Ir(111)-(2×2)-O (θ = 1/4, fcc sites), C atom (in CH3; bonded to 3 H, and to O of the surface) of reacted AlHMe2 (split into CH3Al (on Ir and O), H (on Ir) and CH3 (on O)), coverage 0.98 per nm²; RPBE ΔSCF on r2SCAN+rVV10 geometries (remark: not checked against measurements; other products may be lower); core-level C 1s binding-energy shift (relative to C bonded to 3 H and Al in gaseous AlHMe2, after adding the adsorbate-free surface's work function) 1.39 eV
a-GaZnO (Ga:Zn = 1:1), Ga atom (bonded to 4 O; 3.88 Å from the defect) at interstitial H (charge +1; as a hydroxyl; nearest metals Ga at 2.3 Å, Zn at 2.3 Å, Ga at 2.4 Å, Ga at 2.6 Å and Zn at 2.8 Å); LAK on r2SCAN geometries (remark: such values missed their lab check; a learned potential made the glass; the sign means little, as η is near 1); quadrupole coupling C_Q of ⁷¹Ga 7.7 MHz
OH-covered monoclinic HfO2(-111) (2.3 terminal OH nm⁻², 2.3 bridging OH nm⁻²), band of the bend of OH bonded to two Hf (mixed with the Hf-O stretch of OH bonded to two Hf; the 4th highest in wavenumber of 5 such; one mode per cell) at the reacting site after the step O-H* + HfCl4 → O-HfCl3* + HCl, 1.3 nm² cell; r2SCAN+rVV10 (remark: not checked against measurements; the product may have lower forms; less sure, as it couples to atoms that were held); infrared intensity (per cell, field normal to the surface) 0.2 km/mol
HF-induced Si–Si bond scission in the silicon model cluster SiH2(OH)–SiH3 in the aqueous phase, 3 further explicit waters, etchant at 1 mol/L, associative path; ωB97M-V/SMD//B3LYP-D4 (remark: this method missed its lab check); gas-phase electronic part of the Gibbs energy barrier at 25 °C 92.9 kJ/mol; continuum solvation part of the Gibbs energy barrier at 25 °C -57.8 kJ/mol; zero-point part of the Gibbs energy barrier at 25 °C 2.2 kJ/mol; thermal enthalpy part of the Gibbs energy barrier at 25 °C 0.3 kJ/mol; entropic (-TΔS) part of the Gibbs energy barrier at 25 °C 44.9 kJ/mol